First-principles data

Compound & Symmetry & Case & Theory & Remark & Result \\
\hline
ZrSiO4 & I41/amd & interstitial Ta & DD-RSH-CAM & a lower state may be missing; a charge may not be stable; this method missed its lab check on levels & zero phonon line (electron capture at charge +4) 4.00 eV; relaxation energy (electron capture at charge +4) 0.91 eV; mean phonon energy (electron capture at charge +4) 87 meV; lower bound on the Huang Rhys factor (electron capture at charge +4) 10.4; classical barrier to nonradiative capture (electron capture at charge +4) 2.63 eV; emission peak if radiative (electron capture at charge +4) 3.09 eV \\
MgZnSe$_2$ & P$\bar{4}$m2, No. 115 & point defect Au$_\text{Zn}$, ordered alloy & r²SCAN+rVV10 with HSE06 band edges & this method missed its lab check on levels & zero phonon line (electron capture at charge 0) 1.82 eV; relaxation energy (electron capture at charge 0) 0.28 eV; mean phonon energy (electron capture at charge 0) 26 meV; lower bound on the Huang Rhys factor (electron capture at charge 0) 10.7; classical barrier to nonradiative capture (electron capture at charge 0) 2.07 eV; emission width at 300 K (electron capture at charge 0) 0.30 eV \\